First-principles data

- CaFeO3 in Pnma, (100) surface, 5.3 Å film: r2SCAN+SOC surface energy 0.94 J/m²
- rhombohedral Li5NaO6 in R32: DFT-HSE06 volume 9.2 Å³ per atom
- orthorhombic Pd3MgO6 in Cmmm, iridium on the palladium site (Ir_Pd) (6-fold site), 1 of 12 replaced: DFT-r2SCAN (remark: doubtful) substitution energy -0.88 eV
- rock-salt TiN in Fm-3m, Sb substituting for Ti, 1 in 27: WC density of states within about 0.4 eV of the Fermi level 0.397 states/eV per atom
- TiAu2 in I4/mmm, Mn substituting for Ti, 1 in 9: BLYP (remark: doubtful: it includes the strain energy of another functional's geometry) substitution energy 0.80 eV
- orthorhombic Pd4La2GeAs3 in C222, phosphorus on the arsenic site (P_As) (5-fold site), 1 of 9 replaced: DFT-PBEsol density of states within about 0.4 eV of the Fermi level 0.425 states/eV per atom
- orthorhombic Pt2GeSn in Pmmn, (100) slab, film thickness 7.9 Å: r2SCAN+SOC (remark: doubtful: it includes the strain energy of another functional's geometry) surface energy 1.10 J/m²
- A15 IrTi3: AM05 density of states within about 0.4 eV of the Fermi level 1.334 states/eV per atom
- monoclinic IrPTe in P2_1/c: DFT-HSE06 electron effective mass 0.76 electron masses
- rhombohedral Zn2AgBa in R3m: HISS density of states within about 0.2 eV of the Fermi level 0.462 states/eV per atom, mean Fermi velocity 6.741 10⁵ m/s
- NaMn3O6 in C2/m: DFT-PBEsol shear modulus (Hill average) 29.23 GPa, Young's modulus (Hill average) 76.72 GPa, largest spin moment on one atom 2.326 μB, Poisson's ratio (Hill average) 0.313, longitudinal speed of sound in a polycrystal 5.158 km/s, transverse speed of sound in a polycrystal 2.693 km/s
- orthorhombic Ga4PdCu3Y3 in Imm2: PET-MAD-S 1.6 (machine-learned potential) formation energy -0.61 eV per atom
- tetragonal Zn3Zr2 in P4/mbm: DFT-r2SCAN formation energy -0.33 eV per atom
- hexagonal Na2K in P6_3/mmc, (10-10) slab, film thickness 6.3 Å: DFT-HSE06 (remark: doubtful: it includes the strain energy of another functional's geometry) surface energy 0.16 J/m²
- rhombohedral Ni2CuTeO6 in R3, neutral nickel on the tellurium site (Ni_Te), supercell size: 40 atoms, reference: pure elements: DFT-PBEsol formation energy 0.98 eV
- monoclinic CoCaBaN2 in C2/m: PBEsol+DMFT largest lasting moment of a d shell in the paramagnet 1.495 μB, largest instantaneous moment of a d shell 1.916 μB, mass enhancement of the quasiparticles 3.610